Calculated properties

When the reaction O-Si(SiCl3)Cl(OH)* + H2O → O-Si(SiCl3)(OH)2* + HCl (co-reactant's ligand exchange; following O-H* + Si2Cl6 → O-Si(SiCl3)Cl2* + HCl and then O-Si(SiCl3)Cl2* + H2O → O-Si(SiCl3)Cl(OH)* + HCl; the grafted Si is bonded to one O of the surface; SiCl3 = trichlorosilyl) on α-cristobalite SiO2(101) with 4.9 single silanols per nm² (1.63 nm² cell) is calculated with transition-state theory on HSE06-D3(BJ)//r2SCAN+rVV10 with a CCSD(T) cluster correction (remark: r2SCAN+rVV10 missed its lab check on barriers; a higher saddle may lie on the way; a lower path may exist), the base-10 log of the elementary-step rate constant, in s⁻¹, from the adsorbed initial state at 300 °C is -0.2 and the base-10 log of the elementary-step rate constant, in s⁻¹, from the adsorbed initial state at 400 °C is 1.5.